Computed values

- yttrium boride (YB4) [No. 127]: SG4 electronic density of states near the Fermi level (within about 0.4 eV) 0.115 states/eV per atom
- FeCo3PtNi3 intermetallic [No. 166], Zn_Fe defect, 1 in 4: HSE12 electronic density of states near the Fermi level (within about 0.4 eV) 0.232 states/eV per atom, spin polarisation near the Fermi level -25.01 %, net μ_spin per cell 45.62 Bohr magnetons, largest single-site spin moment (m_max) 3.429 Bohr magnetons
- Y3RhPd2In2Sn [No. 8], Sn_In^0 defect, 27-atom cell: MGGAC electronic density of states near the Fermi level (within about 0.4 eV) 0.581 states/eV per atom
- ZrAuGa intermetallic [No. 156], v_Ga^0 defect, 54-atom cell: r2SCAN+SOC electronic density of states near the Fermi level (within about 0.4 eV) 0.348 states/eV per atom
- Ti2Ag intermetallic [No. 139], Al_Ti defect, 1 in 18: DFT (PBEsol) electronic density of states near the Fermi level (within about 0.4 eV) 0.760 states/eV per atom
- FeIr3 intermetallic [No. 221], Ni_Fe defect, 1 in 8: TASK electronic density of states near the Fermi level (within about 0.4 eV) 0.854 states/eV per atom, spin polarisation near the Fermi level 6.09 %, net μ_spin per cell 30.56 Bohr magnetons, largest single-site spin moment (m_max) 3.471 Bohr magnetons
- Yb3Pd4 [R-3], Ta substituting for Yb, 1 in 12: HSE06 hybrid DFT electronic density of states near the Fermi level (within about 0.4 eV) 0.524 states/eV per atom
- hafnium tungsten titanium oxide (Hf2WTiO8) [No. 5], v_O^0 defect (next to 1 Hf, 1 Ti and 1 W), 36-atom cell: r2SCAN+D3(BJ) electronic density of states near the Fermi level (within about 0.4 eV) 0.228 states/eV per atom, spin polarisation near the Fermi level 77.67 %, net μ_spin per cell 5.991 Bohr magnetons, largest single-site spin moment (m_max) 0.955 Bohr magnetons
- SrMg4Ge3 [P4/mmm], K substituting for Sr, 1 in 4: HSE06 hybrid DFT electronic density of states near the Fermi level (within about 0.4 eV) 0.143 states/eV per atom
- silver manganese titanium sulfide (AgMnTiS4) [No. 74]: r2SCAN meta-GGA electronic density of states near the Fermi level (within about 0.4 eV) 0.336 states/eV per atom, largest single-site spin moment (m_max) 3.560 Bohr magnetons
- delta-Al3Ni2 [P-3m1]: r2SCAN meta-GGA electronic density of states near the Fermi level (within about 0.4 eV) 0.274 states/eV per atom
- titanium gallium carbide (Ti3GaC) [No. 65], Ti_i^0 defect, 30-atom cell: HSE06 hybrid DFT (remark: doubtful: the average over energy may be far from the value at the Fermi level itself, and can even change the other way) electronic density of states near the Fermi level (within about 0.4 eV) 0.439 states/eV per atom
- NbMo3S2Se6 [P3m1], neutral Mo interstitial, 36-atom cell: HSE06 hybrid DFT electronic density of states near the Fermi level (within about 0.4 eV) 0.156 states/eV per atom
- zirconium titanium tantalum nitride (Zr3Ti2TaN6) [No. 12]: r2SCAN+SOC electronic density of states near the Fermi level (within about 0.4 eV) 0.394 states/eV per atom
- ScHf4In5 intermetallic [No. 123], Hf_In^0 defect (site 3 of 3), 40-atom cell: r2SCAN meta-GGA electronic density of states near the Fermi level (within about 0.4 eV) 0.664 states/eV per atom
- magnesium palladium antimonide (Mg3Pd4Sb) [No. 166], As_Sb defect, 1 in 4: r2SCAN meta-GGA electronic density of states near the Fermi level (within about 0.4 eV) 0.295 states/eV per atom
- tin germanide (SnGe13) [No. 44], v_Ge^0 defect (site 3 of 7), 28-atom cell: r2SCAN meta-GGA (remark: doubtful: a label or description may not fit the structure that was computed) electronic density of states near the Fermi level (within about 0.4 eV) 0.206 states/eV per atom
- magnesium lanthanum palladium arsenide (MgLa2Pd3As4) [No. 115], Cd_Mg defect, 1 in 4: r2SCAN meta-GGA electronic density of states near the Fermi level (within about 0.4 eV) 0.327 states/eV per atom
- Sn2Ge7C3 [No. 8], B_C defect (site 2 of 3), 1 in 9: DFT-LDA electronic density of states near the Fermi level (within about 0.4 eV) 0.084 states/eV per atom
- Hf2Mo3Cr intermetallic [No. 166], Mo_Cr^0 defect, 24-atom cell: TASK electronic density of states near the Fermi level (within about 0.4 eV) 0.523 states/eV per atom
- Zr5N5O2 [No. 12], v_O^0 defect, 36-atom cell: DFT (PBEsol) electronic density of states near the Fermi level (within about 0.4 eV) 0.185 states/eV per atom
- vanadium gallium nitride (V3GaN) [No. 63], Va_V^0 defect (site 2 of 2), 30-atom cell: r2SCAN meta-GGA electronic density of states near the Fermi level (within about 0.4 eV) 0.682 states/eV per atom
- ordered Hf0.5Zr0.5NbSi [No. 107]: r2SCAN meta-GGA electronic density of states near the Fermi level (within about 0.4 eV) 0.464 states/eV per atom
- Ba2Sr3In5Sn intermetallic [No. 187]: vdW-DF3-opt1 electronic density of states near the Fermi level (within about 0.4 eV) 0.461 states/eV per atom